DFT results

We ran r2SCAN with HSE06 band edges on Hf$_{Sr}$ in cubic O$_{3}$SrTi [Pm-3m, cubic] (at the chemical potential limit most favorable to the defect) (remark: further charges may be stable; The perfect crystal gains by a distortion that a defect or a carrier set off in another calculation, so it is probably unstable at 0 K, and these numbers are for the undistorted form) and found that its formation energy in the +2 charge state with the Fermi level at the valence band maximum is -5.30 eV, its formation energy in the +1 charge state with the Fermi level at the valence band maximum is -1.97 eV and its formation energy in the 0 charge state with the Fermi level at the valence band maximum is 1.36 eV.